DFT results

Calculations on FeCaBaH₆ (F4̄3m) with DFT (LDA) yield a calculated minimum direct energy gap of 1.200 eV.